First-principles data

crystal, space group, system, method, remark, result
Mg₂Cd₅Te₇, "R3m, No. 160", "biaxial ε∥ = +1.5%, (0001) plane", PBEsol, -, hole effective mass mh* harmonically averaged over directions 0.219 m₀; strain energy per atom 3.046 meV atom⁻¹; ⟨σ∥⟩ (tension positive) 1.018 GPa
Cs2AgAuCl6, I4/mmm, -, PBEsol, doubtful, average high-frequency dielectric constant 10.29; directionally averaged long-wavelength refractive index 3.208
NbW₄V₅, "P4/mmm, No. 123", keeping the NbW₄Mo₅ lattice, WC, -, density of electronic states g(E) within roughly 0.2 eV on either side of the Fermi level 1.129 states/eV per atom
ScMnAsO, "P4/nmm, No. 129", ++−− spin pattern, PBEsol, -, total magnetic moment per atom 0.00 μB per atom
TiRu2Ni, I-4m2, -, SevenNet-0 (machine-learned potential), -, single-crystal elastic constant C44 50.61 GPa; Hill-averaged Poisson ratio 0.425; polycrystalline P-wave velocity 5.235 km/s; transverse elastic wave velocity in the polycrystal 1.889 km/s; elastic Debye temperature θD 268.4 K
NaZnAs, P63/mmc, -, SevenNet-l3i5 (machine-learned potential), -, V/N 22.5 Å^3/atom
Pd₆Cu₂Zn, "Fmmm, No. 69", -, PET-OMat-S (machine-learned potential), -, V/N 14.4 Å^3/atom
W₂MoRh, "R3̄m, No. 166", -, PBEsol, without LO-TO splitting, highest-frequency Γ mode without LO–TO splitting 227 cm-1